Simulation summary

Ti₄Au₂C₂N [P3̄m1], (0001) facet, slab: large
functional: RPBE
adsorption energy of F by RPBE: 0.46 eV